Computed values

[LDA] KLaHf2O6 (space group P4/mmm): atomic volume = 13.3 Å³ per atom
[optB88-vdW] TiB (space group Pnma, #62), (001) biaxial strain, ε = +1.6%: calculated energy gap = 0.00 eV; vs measured: unstrained TiB (Pnma): band gap 0 eV (a metal, no gap)
[MACE-MPA-0 (machine-learned potential)] Mo2Ti2CN (space group Pm, #6): lowest zone-centre optic mode frequency (negative when imaginary) = 96.89 1/cm
[r2SCAN] LuInGa2O6 (space group R3, #146), at the lattice parameters of ScInGa2O6: calculated direct gap E_g,dir = 3.393 eV
[LDA] Li4PCl (space group R-3m, #166), (0001) biaxial strain, ε = -1%: CBM effective mass = 0.31 mₑ
[PBEsol] Ge3Si (space group P-4m2, #115), ε_biax = -3% in the (100) plane, all other strains zero: nearest-neighbor distance averaged over all atoms = 2.371 Å, shortest Si–neighbor distance in the first coordination shell = 2.357 Å, d_max from Si to its first coordination shell = 2.377 Å
[SevenNet-l3i5 (machine-learned potential)] Cd3CTe (space group Pmmm): lowest zone-centre optic mode frequency (negative when imaginary) = -35.16 1/cm
[PBEsol] Hf2WMo2C5 (space group R-3m, #166), (0001) biaxial strain, ε = -2%: density of electronic states g(E) within roughly 0.2 eV on either side of the Fermi level = 0.488 states/eV per atom, E(ε) − E(0) = 15.44 meV/atom, mean in-plane stress σ_∥ (positive = tensile) = -10.33 GPa
[r2SCAN] YC2 (space group P6/mmm), on the lattice of YB2 (remark: doubtful): Fermi velocity averaged over the Fermi surface = 7.158 10⁵ m/s
[LDA] tetragonal MoO2, under 5 GPa pressure, initially orthorhombic Pnnm (remark: doubtful: it includes the strain energy of another functional's geometry): H − H_rutile = 0.010 meV/atom
[LDA] NbP (space group I41md, #109), (100) biaxial strain, ε = -2.4%: E(ε) − E(0) = 18.96 meV/atom, mean in-plane stress σ_∥ (positive = tensile) = -8.415 GPa
[EAM (force field)] Ti3Mo3Co7 (space group R3m, #160), (11-20) biaxial strain, ε = -0.75%: atomic volume = 13.6 Å³ per atom
[GW (G₀W₀@PBE)] cubic KCdF3 (space group Pm-3m, #221), at 12 GPa: calculated direct gap E_g,dir = 9.016 eV
[PW91] SrBaF4 (space group P4/mmm, #123): atomic volume = 18.5 Å³ per atom
[HSE06] HfS2, sheet: ionization energy = 6.89 eV
[PBEsol] In3P2As (space group Imm2, #44): unit cell dimension a = 4.208 Å, unit cell dimension b = 12.62 Å, unit-cell edge length c = 5.943 Å, mass per unit volume = 5.065 g cm⁻³, nearest-neighbor distance averaged over all atoms = 2.559 Å